Calculations on ScZr3Al8 [R3m] with r2SCAN meta-GGA yield a field gradient Vzz (Sc) of -0.13 ×10²¹ V/m², a field gradient's asymmetry (Sc) of 0.00, a quadrupole coupling size (Sc) of 0.683 MHz and a highest NQR line (Sc) of 0.146 MHz.

With r2SCAN+rVV10, we obtain for CaPbSn2Cl8 [P-1] a field gradient Vzz (Ca) of -1.18 ×10²¹ V/m², a field gradient's asymmetry (Ca) of 0.92, a quadrupole coupling size (Ca) of 1.17 MHz, a highest NQR line (Ca) of 0.228 MHz, a field gradient Vzz (Pb) of 10.6 ×10²¹ V/m² and a field gradient's asymmetry (Pb) of 0.44.

Calculations on GeS [Cmcm] with r2SCAN+rVV10 yield a field gradient Vzz (Ge) of -12.5 ×10²¹ V/m², a field gradient's asymmetry (Ge) of 0.02, a quadrupole coupling size (Ge) of 59.1 MHz, a highest NQR line (Ge) of 9.85 MHz, a field gradient Vzz (S) of -0.098 ×10²¹ V/m² and a field gradient's asymmetry (S) of 0.66.

With r2SCAN meta-GGA, we obtain for YAu2ZnAl2 [P-3m1] a field gradient Vzz (Al) of 2.05 ×10²¹ V/m², a field gradient's asymmetry (Al) of 0.00, a quadrupole coupling size (Al) of 7.25 MHz and a highest NQR line (Al) of 2.17 MHz.

With r2SCAN meta-GGA, we obtain for Y2ZnAl3 [P63/mmc] a field gradient Vzz (Y) of 1.03 ×10²¹ V/m², a field gradient's asymmetry (Y) of 0.00, a field gradient Vzz (Zn) of 2.52 ×10²¹ V/m², a field gradient's asymmetry (Zn) of 0.00, a quadrupole coupling size (Zn) of 7.43 MHz and a highest NQR line (Zn) of 2.23 MHz.

Calculations on FeIrBr6 [P-31c] with r2SCAN+U+rVV10 yield a field gradient Vzz (Fe) of 0.67 ×10²¹ V/m², a field gradient's asymmetry (Fe) of 0.00, a field gradient Vzz (Br) of -35.0 ×10²¹ V/m², a field gradient's asymmetry (Br) of 0.79, a quadrupole coupling size (Br) of 261 MHz and a highest NQR line (Br) of 144 MHz.

Calculations on Ba2CaC6O6N6 [R-3] with r2SCAN meta-GGA yield a field gradient Vzz (Ba) of 13.4 ×10²¹ V/m², a field gradient's asymmetry (Ba) of 0.00, a quadrupole coupling size (Ba) of 76.3 MHz, a highest NQR line (Ba) of 38.2 MHz, a field gradient Vzz (Ca) of -2.85 ×10²¹ V/m² and a field gradient's asymmetry (Ca) of 0.00.

Calculations on orthorhombic Y(CO3)(OH) with r2SCAN meta-GGA yield a field gradient Vzz (Y) of -11.1 ×10²¹ V/m², a field gradient's asymmetry (Y) of 0.20, a field gradient Vzz (H) of 4.10 ×10²¹ V/m², a field gradient's asymmetry (H) of 0.03, a quadrupole coupling size (H) of 0.284 MHz and a highest NQR line (H) of 0.215 MHz.

Calculations on Ba4MgCd [P4/mmm] with r2SCAN meta-GGA yield a field gradient Vzz (Mg) of 0.30 ×10²¹ V/m², a field gradient's asymmetry (Mg) of 0.00, a quadrupole coupling size (Mg) of 1.43 MHz, a highest NQR line (Mg) of 0.430 MHz, a field gradient Vzz (Cd) of 1.25 ×10²¹ V/m² and a field gradient's asymmetry (Cd) of 0.00.

Calculations on Li2Ce2Ge3 [Cmcm] with r2SCAN meta-GGA yield a field gradient Vzz (Li) of -0.07 ×10²¹ V/m², a field gradient's asymmetry (Li) of 0.63, a quadrupole coupling size (Li) of 0.063 MHz and a highest NQR line (Li) of 0.034 MHz.

With r2SCAN meta-GGA, we obtain for Y2Pt2Ge [C2/c] a field gradient Vzz (Y) of 4.42 ×10²¹ V/m², a field gradient's asymmetry (Y) of 0.91, a field gradient Vzz (Ge) of 3.56 ×10²¹ V/m², a field gradient's asymmetry (Ge) of 0.31, a quadrupole coupling size (Ge) of 16.9 MHz and a highest NQR line (Ge) of 2.79 MHz.

With r2SCAN+U, we obtain for CeZr2MoO8 [Cmmm] a field gradient Vzz (Zr) of 8.63 ×10²¹ V/m², a field gradient's asymmetry (Zr) of 0.07, a quadrupole coupling size (Zr) of 36.7 MHz, a highest NQR line (Zr) of 11.0 MHz, a field gradient Vzz (Mo) of -17.6 ×10²¹ V/m² and a field gradient's asymmetry (Mo) of 0.07.

With r2SCAN meta-GGA, we obtain for YRhSn [Pnma] a field gradient Vzz (Y) of -4.18 ×10²¹ V/m², a field gradient's asymmetry (Y) of 0.73, a field gradient Vzz (Rh) of 5.39 ×10²¹ V/m², a field gradient's asymmetry (Rh) of 0.75, a field gradient Vzz (Sn) of 7.82 ×10²¹ V/m² and a field gradient's asymmetry (Sn) of 0.27.

Calculations on CaScCu2Si2 [P-3m1] with r2SCAN meta-GGA yield a field gradient Vzz (Si) of 3.24 ×10²¹ V/m² and a field gradient's asymmetry (Si) of 0.00.

With r2SCAN meta-GGA, we obtain for AcIrAsO [P4/nmm] a field gradient Vzz (Ac) of 2.43 ×10²¹ V/m², a field gradient's asymmetry (Ac) of 0.00, a field gradient Vzz (As) of -7.30 ×10²¹ V/m², a field gradient's asymmetry (As) of 0.00, a quadrupole coupling size (As) of 54.9 MHz and a highest NQR line (As) of 27.4 MHz.

Calculations on SrSi(AsO4)2 [C2/m] with r2SCAN meta-GGA yield a field gradient Vzz (As) of -7.11 ×10²¹ V/m², a field gradient's asymmetry (As) of 0.00, a quadrupole coupling size (As) of 53.5 MHz and a highest NQR line (As) of 26.7 MHz.

Calculations on ThTc4Ge2 [Cmmm] with r2SCAN meta-GGA yield a field gradient Vzz (Th) of -17.2 ×10²¹ V/m², a field gradient's asymmetry (Th) of 0.21, a quadrupole coupling size (Th) of 1293 MHz, a highest NQR line (Th) of 385 MHz, a field gradient Vzz (Ge) of 6.55 ×10²¹ V/m² and a field gradient's asymmetry (Ge) of 0.08.

Calculations on CuMgSnS4 [Imma] with r2SCAN meta-GGA yield a field gradient Vzz (Cu) of 0.81 ×10²¹ V/m², a field gradient's asymmetry (Cu) of 0.93, a quadrupole coupling size (Cu) of 4.29 MHz, a highest NQR line (Cu) of 2.43 MHz, a field gradient Vzz (Mg) of -0.25 ×10²¹ V/m² and a field gradient's asymmetry (Mg) of 0.82.

Calculations on C10H24BrN2NaO5 [C2] with r2SCAN+rVV10 yield a field gradient Vzz (Na) of 0.50 ×10²¹ V/m², a field gradient's asymmetry (Na) of 0.96, a quadrupole coupling size (Na) of 1.26 MHz, a highest NQR line (Na) of 0.718 MHz, a field gradient Vzz (N) of -0.30 ×10²¹ V/m² and a field gradient's asymmetry (N) of 0.60.

Calculations on Ba(OH)Br·2H2O [P4/nmm] with r2SCAN+rVV10 yield a field gradient Vzz (Ba) of 0.59 ×10²¹ V/m², a field gradient's asymmetry (Ba) of 0.00, a quadrupole coupling size (Ba) of 3.35 MHz, a highest NQR line (Ba) of 1.68 MHz, a field gradient Vzz (Br) of -3.43 ×10²¹ V/m² and a field gradient's asymmetry (Br) of 0.00.

Calculations on HfCu [P4/nmm] with r2SCAN meta-GGA yield a field gradient Vzz (Hf) of 12.0 ×10²¹ V/m², a field gradient's asymmetry (Hf) of 0.00, a quadrupole coupling size (Hf) of 980 MHz, a highest NQR line (Hf) of 210 MHz and a field gradient Vzz (Cu) of -0.01 ×10²¹ V/m².

With r2SCAN meta-GGA, we obtain for Ca2Cu5Zn4 [Fmmm] a field gradient Vzz (Ca) of 2.25 ×10²¹ V/m², a field gradient's asymmetry (Ca) of 0.39, a quadrupole coupling size (Ca) of 2.22 MHz, a highest NQR line (Ca) of 0.469 MHz, a field gradient Vzz (Zn) of -4.62 ×10²¹ V/m² and a field gradient's asymmetry (Zn) of 0.35.

Calculations on Cs2W3O9(TeO3) [P63] with r2SCAN meta-GGA yield a field gradient Vzz (W) of 14.8 ×10²¹ V/m², a field gradient's asymmetry (W) of 0.33, a field gradient Vzz (Te) of -49.7 ×10²¹ V/m² and a field gradient's asymmetry (Te) of 0.00.

With r2SCAN meta-GGA, we obtain for Y4Ga3 [R-3] a field gradient Vzz (Ga) of 4.34 ×10²¹ V/m², a field gradient's asymmetry (Ga) of 0.58, a quadrupole coupling size (Ga) of 17.9 MHz and a highest NQR line (Ga) of 9.46 MHz.